First-principles data

formula; space group; theory; result
K2ScTe3O12; R-3m, #166; DFT-HSE06; largest sphere-integrated O moment magnitude 0.12 μB
CrAm2O4; I4/mmm, #139; DFT-HSE06; "largest sphere-integrated Am moment magnitude 5.72 μB; largest sphere-integrated Cr moment magnitude 2.35 μB"
BaInVF6; P3m1, #156; DFT-HSE06; largest sphere-integrated V moment magnitude 1.54 μB
FePa2GeO8; Cmmm, #65; DFT-HSE06; largest sphere-integrated Fe moment magnitude 3.37 μB
La3Fe4CmO12; Pm, #6; DFT-HSE06; "maximum magnitude of the sphere-integrated Cm moment 6.44 μB; largest sphere-integrated Fe moment magnitude 3.98 μB"
Tl2AgPdCl6; I4/m, #87; DFT-HSE06; largest sphere-integrated Pd moment magnitude 0.76 μB
Sr2CePaP4; P2/m; DFT-HSE06; largest sphere-integrated Ce moment magnitude 0.98 μB
Co(BF4)F; C2/c, #15; DFT-HSE06; largest sphere-integrated Co moment magnitude 2.60 μB
ZnMnRuO6; P4_2nm, #102; DFT-HSE06; "largest sphere-integrated Mn moment magnitude 2.60 μB; largest sphere-integrated Ru moment magnitude 1.04 μB; largest sphere-integrated O moment magnitude 0.18 μB"
RuIrO4; Cmmm, #65; DFT-HSE06; "largest sphere-integrated Ru moment magnitude 0.97 μB; largest sphere-integrated Ir moment magnitude 0.43 μB"
CoRuF6; P1; DFT-HSE06; "largest sphere-integrated Co moment magnitude 2.64 μB; largest sphere-integrated Ru moment magnitude 1.21 μB"
Rb2KVF6; P-1, #2; DFT-HSE06; largest sphere-integrated V moment magnitude 1.55 μB
Ti4O7; P1, #1; DFT-HSE06; largest sphere-integrated Ti moment magnitude 0.63 μB
Sr4CuZnW2O12; P4/m, #83; DFT-HSE06; largest sphere-integrated Cu moment magnitude 0.80 μB
CeAl2PuO6; C2, #5; DFT-HSE06; "largest sphere-integrated Pu moment magnitude 4.53 μB; largest sphere-integrated Ce moment magnitude 0.96 μB"
Sr2Co(SeO3)3; P-1; DFT-HSE06; largest sphere-integrated Co moment magnitude 2.62 μB